Sr$_4$BiTe$_2$Br in #139
functional: MACE-MPA-0+D3(BJ) (machine-learned potential)
Voigt–Reuss–Hill shear modulus: 20.31 GPa
E$_{VRH}$: 51.31 GPa
elastic stiffness constant C$_{11}$: 85.53 GPa
elastic stiffness constant C$_{12}$: 13.57 GPa
elastic stiffness constant C$_{13}$: 14.82 GPa
elastic stiffness constant C$_{33}$: 69.26 GPa

Pb$_4$CdTe$_5$ in #12, Sn$_{Pb}$ defect (site 2 of 2), site fraction 1/12
functional: PBEsol
lattice constant a: 7.789 Å
b lattice parameter: 4.491 Å
c-axis lattice parameter: 18.43 Å
avg. dopant–NN distance (6 neighbors): 3.156 Å
relative change in volume per atom: -0.494 %

CaMg$_8$Rh$_4$ in #139
functional: HSE06
bulk modulus: 77 GPa

Ca$_2$YAg (1 1 0) in #99, slab thickness = 12.9 Å
functional: MACE-MPA-0 (machine-learned potential)
surface energy per unit area: 0.55 J m⁻²

CsSnFBr2 in P21/m, (010) surface, 10.9 Å film
functional: HISS+SOC
CBM depth below vacuum: 2.41 eV

HfTiSSe$_3$ in #6, two-dimensional crystal, 1-layer
functional: N12
density of states within about 0.2 eV of the Fermi energy: 0.162 states/eV per atom

Al3B2As5 in Imm2
functional: GAM
directional harmonic mean hole mass ⟨1/m$_h$*⟩⁻¹: 0.209 m_0

Ag$_7$Cu$_3$ (1 1 0) in #99, slab thickness = 4.0 Å
functional: optPBE-vdW
remark: doubtful: it includes the strain energy of another functional's geometry
surface energy per unit area: 1.04 J m⁻²

In$_3$P$_2$As (10$\bar{1}$0) in #186, slab thickness = 3.6 Å
functional: HSEsol
calculated band-gap energy: 2.28 eV

Cd2Pb6TeSSe6 in I4mm
functional: PBEsol
density of states within about 0.4 eV of the Fermi energy: 0.094 states/eV per atom

SnGe$_4$O$_9$ in #5, Sn$_{Ge}^{0}$ defect (site 1 of 3), supercell size: 28 atoms
functional: HSE06
calculated largest energy gap near the Fermi level: 4.611 eV
calculated HOMO-LUMO gap: 4.611 eV

MgCd$_3$Pt$_6$Si$_2$ in #160
functional: PBEsol
energy of mixing ΔE$_{mix}$ (reference states: Mg$_2$Pt$_3$Si and Cd$_2$Pt$_3$Si, both in space group R$\bar{3}$m): -5.859 meV/atom

Y$_3$InO in #194
functional: LDA
density of states within about 0.4 eV of the Fermi energy: 0.843 states/eV per atom

MgTi$_4$O$_8$ in #119, Ti$_{i}^{0}$ defect, supercell size: 26 atoms
functional: TM
remark: doubtful: the average over energy may be far from the value at the Fermi level itself, and can even change the other way
density of states within about 0.4 eV of the Fermi energy: 0.402 states/eV per atom

MnRh$_6$Al$_5$ in #65
functional: r2SCAN
heat of formation: -1.08 eV atom⁻¹

SrOs2O6 in P-31m
functional: SevenNet-l3i5 (machine-learned potential)
Voigt–Reuss–Hill shear modulus: 29.06 GPa
E$_{VRH}$: 77.95 GPa
elastic stiffness constant C$_{11}$: 175.1 GPa
elastic stiffness constant C$_{12}$: 109.6 GPa
elastic stiffness constant C$_{13}$: 46.47 GPa
elastic stiffness constant C$_{33}$: 79.52 GPa